α-cristobalite SiO2(101) with a single-silanol density of 4.9 nm⁻², band of the B-O stretch of O bonded to B and Si (mixed with the B-O stretch of O bonded to B and Hf; one mode per cell) at the reacting site after the step B-O-H* + HfCl4 → B-O-HfCl3* + HCl (earlier: BCl3 binds at O-H and loses Cl as HCl, then H2O replaces the grafted group's Cl with OH, releasing HCl (twice)), 1.6 nm² cell; r2SCAN+rVV10 (remark: not checked against measurements; the product may have lower forms); integrated IR absorption intensity per cell, polarised along the surface normal: 360 km/mol